r2SCAN gives the Mo$_{Pt}$ defect in L11 CuPt (R$\bar{3}$m, #166) (1 in 16) a density of states within about 0.4 eV of the Fermi level of 0.528 states/eV per atom.
optB86b-vdW predicts that HfGe (Fm-3m) has a density of states within about 0.4 eV of the Fermi level of 0.268 states/eV per atom.
PBEsol gives ilmenite-type calcium stannate a computed smallest direct gap of 3.387 eV.
HSE06 predicts that a (110)-oriented surface of AgAu$_4$Mn (P4/mmm, #123) (9.5 Å film) (remark: not the ground state) has a computed band gap of 0.00 eV.